Formula	Symmetry	Method	Result
Zn4LaCa3	P4/mmm, No. 123	r2SCAN	magnetic moment at the La site 0.11 μB
Pd2Ni2Ti2ZrAs4	Pm, No. 6	r2SCAN	Pd 4d orbital occupancy per atom 9.2; centre of gravity of the occupied Pd 4d states with respect to the Fermi energy -3.76 eV; As 4s orbital occupancy per atom 1.6; centre of gravity of the occupied As 4s states with respect to the Fermi energy -12.11 eV; As 4p orbital occupancy per atom 3.8; centre of gravity of the occupied As 4p states with respect to the Fermi energy -4.26 eV
MoSc2	C2/m, No. 12	r2SCAN	resistivity × MFP, worst axis 32.7 ×10⁻¹⁶ Ω m²; degree of spin polarization of the current 6 %
Tb4HfAl15	R-3m	r2SCAN	V/N 18.7 A^3/atom
Zn2AuRu	P4/mmm, No. 123	r2SCAN	net magnetization 0.07 μB per atom
C16H8F4N2	C2/c	r2SCAN with spin–orbit coupling	hole-band spin splitting 0.00 meV; spin-splitting coefficient αVB 0.00 eV Å; conduction-band spin splitting 0.00 meV; conduction band spin splitting parameter αc 0.00 eV Å
MnRbO2	P-1, No. 2	r2SCAN+U shifted to the HSE06 gap	refractive index n at 26° from [010] (λ = 589 nm) 1.74; refractive index for 589 nm light polarised at an angle of 34° to the a-axis 1.91; refractive index n for 589 nm light polarised at 3° to the c axis 2.05
Sc2MnFe3	P63/mmc	r2SCAN	Vzz(Sc) 0.44 ×10²¹ V/m²; EFG asymmetry parameter η at the Sc site 0.00; absolute value of the nuclear quadrupole coupling constant of scandium 2.33 MHz; position of the highest-frequency peak in the scandium NQR spectrum 0.499 MHz; Vzz(Mn) -3.16 ×10²¹ V/m²; EFG asymmetry parameter η at the Mn site 0.00